First-principles data

| crystal | symmetry | case | functional | remark | result | experiment |
|---|---|---|---|---|---|---|
| TlCdI3 | Pnma | - | HSE06 hybrid DFT | - | computed lowest direct bandgap 3.06 eV; computed Eg^SOC 2.71 eV | - |
| FeNi5Al2 | Cmmm | - | r2SCAN meta-GGA | - | modulus of rigidity 88 GPa; modulus of elasticity 229 GPa | - |
| HfTiO4 | P2_12_12 | - | HSE06 hybrid DFT | - | computed band-gap energy 4.38 eV | HfTiO4 (orthorhombic, Pbcn): optical gap 3.42 eV (film, annealed, indirect allowed transition, XPS Hf:Ti 0.38:0.62, optical absorption) |
| ZrTa2Al4 | I4/mmm | (101) surface | RPA, on RPBE's structures | - | E_ads^RPA(CO) -1.34 eV | - |
| Rb2TeCl4 | I4/mmm | - | HSE06 with spin-orbit coupling | - | Eg,dir − Eg (HSE06+SOC) 0.11 eV; decrease in the HSE06 bandgap on including SOC -0.02 eV | - |
| Al2Si2O7 | C2/c | - | r²SCAN+rVV10 | - | computed band-gap energy 6.07 eV | - |
| ZnMn2Se4 | Fd-3m | - | r²SCAN, with faces that a learned potential relaxed and DFT didn't | - | E_form of a 5 nm particle from MLFF-relaxed slabs not re-relaxed in DFT -0.675 eV/atom | - |
| V7Ga | I4/mmm | face: (0 0 1) | DFT (PBEsol) | 30% if the elements aren't told apart | largest {hkl} Wulff area fraction 16 % | - |